Simulation summary

1. SrYAgS3 (space group Pnma): r²SCAN + spin-orbit coupling hole-band spin splitting 0.00 meV, linear-in-k valence-band spin-splitting parameter 0.00 eV Å, spin-orbit-induced spin splitting in the conduction band 0.00 meV, spin-splitting parameter α of the conduction band 0.00 eV Å
2. C34H18O20Sr5 (space group P-1): r²SCAN + spin-orbit coupling hole-band spin splitting 0.00 meV, linear-in-k valence-band spin-splitting parameter 0.00 eV Å, spin-orbit-induced spin splitting in the conduction band 0.00 meV, spin-splitting parameter α of the conduction band 0.00 eV Å
3. monoclinic RbAg(SO4)2 (space group C2/m, #12): r²SCAN + spin-orbit coupling hole-band spin splitting 0.00 meV, linear-in-k valence-band spin-splitting parameter 0.00 eV Å, spin-orbit-induced spin splitting in the conduction band 0.00 meV, spin-splitting parameter α of the conduction band 0.00 eV Å
4. monoclinic K2Lu(CO3)(PO4) (space group P21/m, #11): r²SCAN + spin-orbit coupling hole-band spin splitting 0.00 meV, linear-in-k valence-band spin-splitting parameter 0.00 eV Å, spin-orbit-induced spin splitting in the conduction band 0.00 meV, spin-splitting parameter α of the conduction band 0.00 eV Å
5. SrBAsO5 (space group P3121): r²SCAN + spin-orbit coupling hole-band spin splitting 0.00 meV, spin-orbit-induced spin splitting in the conduction band 0.00 meV
6. CaZn3O4 (space group Amm2): r²SCAN + spin-orbit coupling hole-band spin splitting 0.00 meV, spin-orbit-induced spin splitting in the conduction band 0.00 meV
7. C12H10Br3N2Sb (space group P-1): r²SCAN + spin-orbit coupling hole-band spin splitting 0.00 meV, linear-in-k valence-band spin-splitting parameter 0.00 eV Å, spin-orbit-induced spin splitting in the conduction band 0.00 meV, spin-splitting parameter α of the conduction band 0.00 eV Å
8. orthorhombic Cs5BiO4F2 (space group Amm2, #38): r²SCAN + spin-orbit coupling hole-band spin splitting 0.00 meV, linear-in-k valence-band spin-splitting parameter 0.10 eV Å, spin-orbit-induced spin splitting in the conduction band 0.00 meV
9. tetragonal Mg4CdS5 (space group I-4m2, #119): r²SCAN + spin-orbit coupling hole-band spin splitting 0.00 meV, spin-orbit-induced spin splitting in the conduction band 0.00 meV
10. orthorhombic Sr2MgBiSb (space group Cmc21, #36): r²SCAN + spin-orbit coupling hole-band spin splitting 20 meV, linear-in-k valence-band spin-splitting parameter 0.58 eV Å, spin-orbit-induced spin splitting in the conduction band 0.00 meV, spin-splitting parameter α of the conduction band 0.25 eV Å
11. tetragonal RbK2ZnCl5 (space group I4/mcm, #140): r²SCAN + spin-orbit coupling hole-band spin splitting 0.00 meV, linear-in-k valence-band spin-splitting parameter 0.00 eV Å, spin-orbit-induced spin splitting in the conduction band 0.00 meV, spin-splitting parameter α of the conduction band 0.00 eV Å
12. YTiNbO6 (space group P21/c): r²SCAN + spin-orbit coupling hole-band spin splitting 0.00 meV, linear-in-k valence-band spin-splitting parameter 0.00 eV Å, spin-orbit-induced spin splitting in the conduction band 0.00 meV, spin-splitting parameter α of the conduction band 0.00 eV Å
13. triclinic C19H14Cl2O2 (space group P-1, #2): r²SCAN + spin-orbit coupling hole-band spin splitting 0.00 meV, linear-in-k valence-band spin-splitting parameter 0.00 eV Å, spin-orbit-induced spin splitting in the conduction band 0.00 meV, spin-splitting parameter α of the conduction band 0.00 eV Å
14. rhombohedral KNa4Cl5 (space group R-3m, #166): r²SCAN + spin-orbit coupling hole-band spin splitting 0.00 meV, linear-in-k valence-band spin-splitting parameter 0.00 eV Å, spin-orbit-induced spin splitting in the conduction band 0.00 meV, spin-splitting parameter α of the conduction band 0.00 eV Å
15. tetragonal Na2TlAlO4 (space group I-4, #82): r²SCAN + spin-orbit coupling hole-band spin splitting 18 meV, linear-in-k valence-band spin-splitting parameter 0.09 eV Å, spin-orbit-induced spin splitting in the conduction band 0.00 meV
16. cubic NaAg3S2 (space group Fd-3m, #227): r²SCAN + spin-orbit coupling hole-band spin splitting 0.00 meV, linear-in-k valence-band spin-splitting parameter 0.00 eV Å, spin-orbit-induced spin splitting in the conduction band 0.00 meV, spin-splitting parameter α of the conduction band 0.00 eV Å